Calculated properties

Calculations on the (11-20) face of rhombohedral titanium cobalt sulfide (Ti3CoS6) (R-3, #148) (11.5 Å thick) with LDA yield a workfunction of 5.46 eV. With HSE06, we obtain for the Ba_Rb defect in rhombohedral rubidium thallium bromide (RbTlBr3) (R-3, #148) (substituted fraction x = 1/6) a theoretical width of the largest electronic gap close to EF of 1.941 eV and a theoretical energy of the lowest unoccupied state relative to the highest occupied state of 0.000 eV. Calculations on monoclinic K2S2O5(010) (P2_1/m, #11) (6.1 Å thick) with HISS yield an EA of 1.52 eV. With r²SCAN, we obtain for the Sb_P defect in orthorhombic GaAl5PAs5 (Pmm2, #25) (substituted fraction x = 1/4) an a-axis lattice constant of 4.010 angstrom, a b of 4.012 angstrom, a lattice constant c of 16.99 angstrom, a ⟨dNN⟩ (dopant site, 4-fold coordination) of 2.601 angstrom and a change in cell volume per atom of 1.499 %. With TASK, we obtain for tetragonal intermetallic Co3GaAl2(110) (P4/mmm, #123) (4.0 Å thick) a theoretical band gap Eg of 0.00 eV. With PBEsol, we obtain for the Si_Ge defect in stannite-type Cu2ZnGeS4 (substituted fraction x = 1/5) a substitution energy E_sub of -0.82 eV. Calculations on the Bi_Sn defect in tetragonal copper aluminum tin selenide (CuAlSnSe4) (I-4, #82) (substituted fraction x = 1/5) with HSE06 yield a theoretical width of the largest electronic gap close to EF of 0.986 eV, a theoretical energy of the lowest unoccupied state relative to the highest occupied state of 0.547 eV, a total spin magnetic moment of the cell of 1 μB and a maximum site-projected spin moment of 0.136 μB. In experiments on undoped CuAlSnSe4 (tetragonal), the band gap is 1.9 eV. Calculations on hexagonal intermetallic Sc3Pd2In3(10-10) (P-62m, #189) (12.8 Å thick) with r²SCAN yield an average nearest-neighbour interatomic distance of 2.781 angstrom, a film thickness (nucleus to nucleus) of 11.33 angstrom and a shortest interatomic distance of 2.708 angstrom. With r2SCAN+D3(BJ), we obtain for a 2D sheet of monoclinic In7GaSe5S3 (Pm, #6) (2-layer) a hole effective mass mh* harmonically averaged over directions of 3.693 m_e. With HSE06+D3(BJ), we obtain for a 2D sheet of orthorhombic vanadium selenide (VSe2) (Cmce, #64) (4-layer) an IP of 5.90 eV. With PBEsol, we obtain for the Ru_Hf⁰ defect (13-fold site) in hexagonal intermetallic Hf6RuAl2 (P-62m, #189) (27-atom simulation cell) a density of states within about 0.4 eV of the Fermi energy of 0.894 states/eV per atom. With HSE06, we obtain for a film, in (100) orientation, of intermetallic WAgCu (~11 Å thick, outermost Ag replaced by Ru) a workfunction of 4.64 eV. With HSE06, we obtain for a film, in (100) orientation, of intermetallic TaNb8 (thickness: approx. 10 Å) a density of states within about 0.2 eV of the Fermi energy of 0.624 states/eV per atom. Calculations on Ta substituting for Mo in Al2MoO6 (P42/mnm) (1 in 4) with PET-MAD-S 1.6 (machine-learned potential) yield a substitution energy E_sub of -1.88 eV. With LDA, we obtain for tetragonal magnesium rhodium cobalt carbide (MgRhCo2C) (P4/mmm, #123) a density of states within about 0.4 eV of the Fermi energy of 0.956 states/eV per atom, a spin polarization near EF of -16.26 % and a maximum site-projected spin moment of 0.227 μB. With PBEsol, we obtain for the V_Se⁰ defect (next to 1 Cd and 3 Zn) in monoclinic CdZn4Se2Te3 (Cm, #8) (30-atom supercell, referenced to the pure elements) an energy of formation of 2.99 eV. Calculations on the (100) surface of Zr2AuGe2 (P4/mbm) (3.4 Å film) with PBEsol yield a surface energy σ of 1.62 J/m^2. With PBEsol, we obtain for ScCu4P2 (R-3m) a lowest zone-centre optic mode frequency (negative when imaginary) of 87.77 cm^-1. Calculations on the (001) face of monoclinic rubidium oxide (RbO3) (P2_1/c, #14) (11.2 Å thick) with r²SCAN yield an IP of 4.23 eV. Calculations on the Hf_Mo defect in cubic intermetallic Mo3Ir (Pm-3n, #223) (substituted fraction x = 1/24) with HSE06 (remark: doubtful: it includes the strain energy of another functional's geometry) yield a substitution energy E_sub of -0.81 eV. With r²SCAN, we obtain for the (100) face of monoclinic molybdenum ruthenium germanide (MoRuGe4) (P2_1/m, #11) (12.6 Å thick) a workfunction of 4.66 eV. With r2SCAN+rVV10, we obtain for triclinic Sr3Hf3HO8 (P1, #1) (two dopants in close proximity) (remark: doubtful: the cells may differ in a second way, such as a distortion that only some of them made, so their differences needn't come from the stated change) an energy change ΔE on forming the pair from isolated defects of -1.118 eV. Calculations on the (001) surface of IrB (Pnma) (8.1 Å film) with LDA yield a workfunction of 4.98 eV. Calculations on the (001) face of barite (BaSO4) (3.6 Å thick) with OFR2 (remark: doubtful: it includes the strain energy of another functional's geometry) yield a surface energy σ of 0.45 J/m^2.